Calculated properties

| formula | system | method | remark | defect charge q for the Fermi level at that of the electrode [e] | Bader electrons gained by the electrode from the defect | Bader charge on Ti [e] | shortest bond length of the Ti atom, to O [Å] |
|---|---|---|---|---|---|---|---|
| Ti on Hf's site in a stack of monoclinic HfO2(001) between Ti3AlC(001) electrodes | 8.4 Å from the electrode's outer plane at interface 2, in the monoclinic HfO2, at a site bonded to 7 O, 7.5×10¹³ per cm² | DFT-r2SCAN | one site in one model | -1 | -0.15 | 2.05 | 2.010 |